{"formula": "pyrite-type SiP2", "sg": "Pa-3", "case": "(001) surface, 5.7 Å film", "xc": "r2SCAN", "density of states within about 0.2 eV of the Fermi energy [states/eV per atom]": 0.081}
{"formula": "Hf2TiSe6", "sg": "C2/m", "case": "sheet, 2 layers", "xc": "PBE+D3(BJ)", "cleavage energy [J/m²]": 0.5}